Computed values

Formula; Symmetry; Functional; Result
NaTl₂Rh₃O₈; R3m, #160; HSE06 hybrid DFT; calculated band gap 0.69 eV
Sr2Au2Ga3; C2/m; r2SCAN meta-GGA; "width of hyperbolic range 0.00 eV; mean interband ε2 from 800 to 2500 nm 35"